DFT results

At the DFT-PBE level, TaScO4 (I41/a) (+2.25% shear strain between [110] and [001]) (remark: doubtful) shows a mean electron mass of 2.07 m_e.

At the GLLB-SC level, MoWSe2Te2 (Cm) (+2.4% uniaxial strain along [010]) shows a mean electron mass of 0.54 m_e.

According to rVV10, GeBi2Sb2S7 (P3m1) has a mean electron mass of 0.23 m_e.

In the lab, CdTe (zincblende, F-43m) shows an electron mass of 0.11 m_e (300 K). According to DFT-PBE, wurtzite CdTe (P63mc) has a mean electron mass of 0.06 m_e.

In the lab, C (diamond, Fd-3m) at ambient pressure shows an electron mass of 0.386 m_e (single crystal, conductivity, time-resolved cyclotron resonance). According to PBEsol+D3, lonsdaleite (C) (P63/mmc) (at 6 GPa) has a mean electron mass of 0.37 m_e.

At the DFT (r2SCAN) level, In3AlPSb3 (R3m) (remark: doubtful) shows a mean electron mass of 0.05 m_e.

According to DFT (r2SCAN), a sheet of SnSb2Te4 has a mean electron mass of 0.11 m_e.

According to DFT (LDA), Sc2InBN4 (I-4m2) has a mean electron mass of 0.59 m_e.

According to DFT-PBE, ZnMg6O7 (R-3m) (-0.8% uniaxial strain along [0001]) has a mean electron mass of 0.42 m_e.

Experiment gives SiO2 (amorphous) an electron mass of 0.5 m_e (film, tunnelling effective mass, thermally grown thin oxide, Fowler-Nordheim tunnelling). At the DFT-PBE level, SiO2 (Fd-3m) (+3.6% uniaxial strain along [001]) shows a mean electron mass of 1.42 m_e.

At the DFT-PBEsol level, HfZrO4 (P21/c) (on the lattice of ZrTiO4) shows a mean electron mass of 0.64 m_e.

At the DFT (LDA) level, Zn5SSe3Te (Imm2) shows a mean electron mass of 0.09 m_e.